Task: estimate the PET-OMat-S (machine-learned potential) result for a zinc substitutional on gallium (ZnGa) in rhombohedral B1 Ga1 P2 (R3m, no. 160) (1 in 7).
Answer: substitution energy E_sub 0.43 eV

Task: estimate the DFT-PBE result for a neutral Be vacancy in LiBeAs (P4/nmm) (48-atom cell, from the pure elements).
Answer: E_form 1.15 eV

Q: What does DFT-PBEsol give for a zinc substitutional on chromium (ZnCr) in rhombohedral copper chromium disulfide (CuCrS₂) (R3m, no. 160) (1 in 7)?
A: The lattice parameter a is 3.500 angstrom, the c is 17.89 angstrom, the mean dopant–neighbour distance over the 7 closest atoms is 2.567 angstrom and the per-atom volume change ΔV/V0 is 0.936 %.

Task: estimate the DFT-PBEsol result for cubic Ca1 Sn3 Te4 (Pm-3m, no. 221).
Answer: volume per atom 31.2 A^3/atom

Task: estimate the DFT (LDA) result for a neutral vacant nitrogen site (VN) (site 3 of 4) in orthorhombic Ge3 N8 Si3 (Imm2, no. 44) (28-atom cell).
Answer: calculated max. energy gap near EF 0.754 eV and calculated energy of the lowest unoccupied state relative to the highest occupied state 0.000 eV

Task: estimate the PBEsol+D3 result for the (001) surface of SnGeO4 (I41/a) (10.9 Å film).
Answer: calculated band gap Eg 0.91 eV

Task: estimate the DFT-PBE result for the (11-20) facet of hexagonal Bi1 In2 (P-6m2, no. 187) (13.6 Å film).
Answer: density of states within about 0.2 eV of the Fermi energy 0.513 states/eV per atom

Q: What does HSE03 give for monoclinic Al1 In1 N10 Sc8 (P2/m, no. 10)?
A: The calculated band gap Eg is 1.12 eV.

Task: estimate the DFT-PBE result for the (1 0 0) facet of ferroelectric orthorhombic zirconium(IV) oxide (5.3 Å film).
Answer: mean nearest-neighbour distance 2.011 angstrom, vertical distance between the film's topmost and bottommost nuclei 4.531 angstrom and min. internuclear distance 2.006 angstrom

Task: estimate the rVV10 result for a freestanding sheet of monoclinic Hf1 S3 Te1 Zr1 (Cm, no. 8) (2 layers).
Answer: density of states within about 0.2 eV of the Fermi energy 0.122 states/eV per atom

Task: estimate the DFT-PBE result for the (110) surface of HfTiN2 (P4/mmm) (4.3 Å film).
Answer: calculated band gap Eg 0.00 eV

Q: What does DFT-PBEsol give for the (11-20) surface of ferroelectric LiTaO3 (R3c) (7.7 Å film)?
A: The surface formation energy is 1.45 J/m2.

Task: estimate the SCAN result for ScInO3 (Pna21) (remark: doubtful).
Answer: directionally averaged hole effective mass (harmonic mean) 2.308 mₑ

Task: estimate the DFT-PBE result for a vanadium substitutional on tungsten in tetragonal tungsten silicide (I4/mmm, no. 139) (11.1% V).
Answer: lattice parameter a 3.222 angstrom, c 7.873 angstrom, mean dopant–neighbour distance over the 10 closest atoms 2.600 angstrom and per-atom volume change ΔV/V0 -0.600 %

Q: What does vdW-DF-C09 give for the (0 1 0) facet of monoclinic Hg1 Pd2 Pt1 (C2/m, no. 12) (4.4 Å film) (remark: doubtful: it includes the strain energy of another functional's geometry)?
A: The surface formation energy is 2.07 J/m2.

Task: estimate the DFT-PBEsol result for the (100) surface of Tl2ZnGeSe4 (I-42m) (7.9 Å film).
Answer: calculated band gap Eg 0.82 eV